{"formula": "surface-hydroxylated α-Al₂O₃(0001) with bridge-bonded OH at an areal density of 15.3 nm⁻²", "case": "band of the symmetric Al-O stretch of O bonded to three Al (mixed with the rock of CH3 bonded to Al; one mode per cell) at the reacting site after the step O-SiMe3* + AlMe3 → O-AlMe2* + SiMe4 (earlier: SiMe3(NMe2) binds at O-H and loses NMe2 as HNMe2), cell area 1.4 nm²", "xc": "DFT-PBEsol", "remark": "not checked against measurements; the product may have lower forms; less sure, as it couples to atoms that were held", "out-of-plane IR intensity per cell [km/mol]": 1.0}
{"formula": "(1̄11) facet of monoclinic HfO₂ hydroxylated to 2.3 terminal and 2.3 bridging OH sites per nm²", "case": "band of the O-H stretch of hydrogen-bonded OH bonded to two Hf (one mode per cell) at the reacting site after the step O-H* + RuCp2 → O-Ru(C5H5)* + CpH, cell area 1.3 nm²", "xc": "rev-vdW-DF2", "remark": "not checked against measurements; the product may have lower forms", "out-of-plane IR intensity per cell [km/mol]": 21}